Computed values

Within r2SCAN, La₂Zr₃Si₄ in P2₁/c, no. 14 is found to have a bulk resistivity times mean free path along the axis where the product is largest of 32.0 ×10⁻¹⁶ Ω m² and a transport spin polarisation of 16 %.